{"formula": "CdBaSiS4", "sg": "Ama2, no. 40", "xc": "DFT (r2SCAN)", "ε_inf": 4.60}
{"formula": "Ti3Al2Si2O13", "sg": "P312, no. 149", "case": "temperature: 300", "xc": "Boltzmann equation in r2SCAN", "directionally averaged lattice contribution to the thermal conductivity at 300 K (DFT, r2SCAN) [W/m-K]": 8, "lowest principal lattice thermal conductivity at 300 K from the phonon Boltzmann equation with r2SCAN force constants [W/m-K]": 6.55, "κL,max/κL,min at 300 K (r2SCAN, BTE)": 1.34, "average phonon broadening relative to mode frequency at 300 K from the BTE with the r2SCAN functional [%]": 2.10, "wave-like tunneling fraction of the lattice thermal conductivity at 300 K from the Boltzmann transport equation with r2SCAN [%]": 8.00}
{"formula": "BiZn4Sb7", "sg": "P21, no. 4", "case": "temperature: 300", "xc": "Boltzmann equation in PET-MAD, on a structure that the potential relaxed and DFT didn't", "off-diagonal fraction κOD/κL at 300 K (phonon Boltzmann transport, MLFF) [%]": 1.51, "four-phonon scattering fraction for heat-carrying phonons at 300 K (BTE, MLIP) [%]": 8.9, "mean free path above which phonons carry half of the heat at 300 K (Boltzmann transport, machine-learned potential) [nm]": 157.7, "κL along a at 300 K (MLIP, BTE) [W/m-K]": 4.78, "κ_lat along the b axis at 300 K from the phonon Boltzmann equation with a machine-learned potential [W/m-K]": 3.51, "lattice thermal conductivity along the c axis at 300 K (BTE, MLIP) [W/m-K]": 4.75}
{"formula": "BiRbO3", "sg": "Pm-3m, no. 221", "case": "element: O", "xc": "DFT (r2SCAN)", "average screening-induced shift of the oxygen 1s level [eV]": 0.15}
{"formula": "r-BS", "sg": "R-3m", "xc": "r2SCAN+rVV10", "V/N [Å³ per atom]": 14}
{"formula": "Na3BO3 (0001) surface", "sg": "P63/m, no. 176", "xc": "DFT (r2SCAN)", "ionization energy [eV]": 4.8}
{"formula": "MoTiSi4", "sg": "Cccm, no. 66", "xc": "DFT (r2SCAN)", "magnetic moment [μ_B/atom]": 0.0}
{"formula": "FeNbSb", "sg": "F-43m, no. 216", "xc": "DFT (r2SCAN)", "V/N [Å³ per atom]": 17}
{"formula": "Ni2PtSb", "sg": "I4/mmm", "xc": "DFT (r2SCAN)", "computed energy gap [eV]": 0.0}
{"formula": "RuW2B6", "sg": "Cmcm, no. 63", "xc": "DFT (r2SCAN)", "TDDFT reflectance at 58.4 nm [%]": 45.0, "TDDFT reflectance at 30.4 nm [%]": 0.77, "TDDFT absorption depth at 58.4 nm [nm]": 5.9, "TDDFT absorption depth at 30.4 nm [nm]": 22.7}
{"formula": "SiTe2", "sg": "Pna21, no. 33", "xc": "DFT (r2SCAN)", "bulk modulus [GPa]": 17}
{"formula": "Ir3BiS6", "sg": "P-31c, no. 163", "xc": "DFT (r2SCAN)", "V/N [Å³ per atom]": 21}